Calculated properties

formula; space group; case; theory; remark; result
amorphous Ni₄₅Al₃₀O₂₅ (a-Ni₄₅Al₃₀O₂₅); -; melt-quenched, begun with parallel moments, atoms at rest; r2SCAN + Kubo-Greenwood on PBEsol geometries; "the same calculation in PBEsol missed its lab check on glasses; its elements have begun to separate, so it may depend on the cell's size; this functional tends to overestimate metals' moments; a learned potential made the glass"; "ρ_res of the spin channel aligned with the starting moments alone 380 uOhm cm; ρ_res of the spin channel opposite to the starting moments alone 580 uOhm cm"
one Ar atom on free-standing graphene with a trivacancy; -; -; RPBE-D3(0) on r2SCAN+rVV10 geometries; "r2SCAN+rVV10 missed its lab check on the few such cases measured; assumes that the spin changes freely; partly strain, at r2SCAN+rVV10's lattice constant"; energy barrier E_b for crossing the membrane from the physisorption well 5.47 eV
amorphous Ga-Zn oxide (Ga:Zn = 1:1); -; O atom (bonded to 2 Ga and 1 Zn at 1.83 to 1.91 Å), defect-free, quenched sample 8; LAK on r2SCAN geometries; "such values missed their lab check; a learned potential made the glass"; ¹⁷O quadrupolar coupling constant C_Q 4.01 MHz
hexagonal La₂O₃; -; complex formed by Al on the La site and Sr on the La site (AlLa–SrLa), charge 0, spin 1/2, about C1 symmetry, nucleus: Al with 4 O at 1.79 to 1.81 Å, part of the defect, 3.36 Å from the atom with the most spin; DD-PBE0 on HSE06 geometries; a lower, rearranged state exists; "quadrupole coupling constant C_Q(²⁷Al) 6.34 MHz; Voronoi spin population of the atom -0.003 electrons"
La atom inserted into amorphous CaMgSi₂O₆; -; mean over cells' lowest sites; r2SCAN+rVV10 on r2SCAN geometries; "not checked against measurements; a learned potential made the glass"; E(3+/1+) - E_VBM 3.12 eV
amorphous In-Zn-O with In:Zn = 1:5; -; O atom (neighbours Zn at 1.96 Å (which has 4 O), Zn at 2.00 Å (4 O), Zn at 2.12 Å (4 O), In at 2.24 Å (6 O)), defect-free, quenched sample 6, 1 eV broadening, energy scale calibrated to ZnO's measured peak; r2SCAN with half a core hole; "not checked against measurements; a learned potential made the glass"; "cross section at the 1st of 2 maxima in the O K-edge NEXAFS spectrum 0.86 Mb; peak absorption cross section at the oxygen K edge (2nd peak out of 2) 1.15 Mb"
amorphous oxide with a metal composition of In:Ga:Zn = 2:3:1; -; Ga atom (bonded to 4 O at 1.78 to 1.89 Å), defect-free, quenched sample 5; LAK on r2SCAN geometries; "such values missed their lab check; a learned potential made the glass"; ⁷¹Ga NMR quadrupolar coupling parameter C_Q -19.6 MHz
W diffusion along the Σ = 9 (221)[11̄0] symmetric tilt boundary in body-centered cubic Mo; -; -; GGA-PBEsol; the same calculation in r2SCAN missed its lab check; "[11̄0] diffusion activation energy, migration plus any defect formation 1.67 eV; [114̄] diffusion activation energy, migration plus any defect formation 2.86 eV; change in diffusion activation energy from bulk to boundary (direction of lowest activation energy) -2.80 eV; lowest grain-boundary diffusion activation energy relative to bulk, including the segregation energy -2.80 eV"
m-HfO₂; -; complex formed by an O vacancy and an interstitial H atom (V_O–Hᵢ), on the O site with 3 Hf neighbours at a mean 2.08 Å, net spin 1 μB at charge 0 and 0 μB at charge -1, in a metastable form at charge -1; r²SCAN; "one charge is never the lowest (negative U); one vibration describes it poorly; from an extrapolated curve; such barriers missed their lab check, and real ones can be far lower"; classical electron trapping barrier from configuration-coordinate potential energy curves, defect charge 0 before capture 0.26 eV
Sn–O bond scission in Sn(OH)-OSnOH, a molecular model of SnO, via acidic hydrolysis with H₃O⁺ in water; -; 3 further explicit waters, etchant at 1 mol/L, hydrolysis; ωB97M-V/SMD//B3LYP-D4; "this method missed its lab check; rough, as its top isn't a saddle; the metal has fewer neighbors than in many solids, so may react far more easily than its film; the metal may hold too few waters; ωB97M-V's barriers on metals are below measured ones; forms with a further bridge, which can be much lower, were left out"; "effective activation Gibbs energy at 25 °C (maximum rise above the lowest preceding minimum, reactants included) 38.3 kJ/mol; lg(k/s⁻¹) per bond from Eyring theory at 25 °C and c(etchant) = 1 mol/L 6.1"
gas-phase reaction HfCl3(NHiPr) → HfCl3(NH2) + propene; -; -; ωB97M-V//PBE0-D3(BJ); not checked against measurements; "free energy change ΔG for the reaction at 298 K, 1 bar 18 kJ/mol; free energy change ΔG for the reaction at 500 K, 1 bar -22 kJ/mol"
amorphous In-Ga-O with In:Ga = 3:1; -; O atom (bonded to 1 In and 2 Ga at 1.84 to 2.12 Å), defect-free, quenched sample 6; r2SCAN with semicore states; "such values missed their lab check; a learned potential made the glass"; ¹⁷O quadrupolar coupling constant C_Q 4.51 MHz
ordered Ga₀.₈₇₅Al₀.₁₂₅As; F4̄3m, #216; Ir on the Ga site (IrGa), an ordered alloy, on the 4a site with 4 As neighbours at a mean 2.46 Å; HSE06; "spin-orbit coupling matters here, and is left out; less sure for a partly filled d or f shell"; "E(1+/0) - E_VBM 0.65 eV; E_CBM - E(1+/0) 0.83 eV; E(0/1-) - E_VBM 0.95 eV; E_CBM - E(0/1-) 0.53 eV"
the gas-phase oxidative addition IrCl3 + CH3CH2I → Ir(C2H5)Cl3I; -; -; r2SCAN-D4//ωB97X-D3(BJ); "the same calculation in ωB97M-V missed its lab check on transition metals' reaction enthalpies; strong spin-orbit coupling is left out; the path may end in a higher isomer of the product"; ΔH of reaction at 298 K -98.5 kJ/mol
SiO₂ on the (0001) and (000-1) surfaces of 4H-SiC; -; "C atom (bonded to 4 Si at 1.79 to 1.86 Å; 2.8 Å from the defect's centre; 1.6 Å into the 4H-SiC from the interface at the Si face (0001) of 4H-SiC) at interstitial H (charge 0; spin moment 1 μB; 1.2 Å into the amorphous SiO2 from the interface at the Si face (0001) of 4H-SiC) in a stack"; HSE06 ΔSCF; "atoms' shifts narrowly missed their lab check; one small model of the interface; the mean of any spin-split line"; C 1s CLS vs. the mean BE inside defect-free 4H-SiC -0.73 eV
diamond-cubic Ge; Fd3̄m, #227; complex formed by a substitutional Bi dopant and the vacancy (BiGe–VGe), at the measured lattice, charge 0, spin 1/2, about Cs symmetry, nucleus: Ge with 3 Ge at 2.46 to 2.49 Å, 3.59 Å from the atom with the most spin; HSE06; "probably depends on the cell's size; sensitive to the k-mesh"; "Voronoi spin population of the atom -0.034 electrons; spin-up minus spin-down s occupation in the atom's PAW sphere -0.003 electrons; net p-electron spin within the atom's projector augmented-wave sphere -0.019 electrons; atomic d spin population ρ_d (PAW sphere) 0.002 electrons"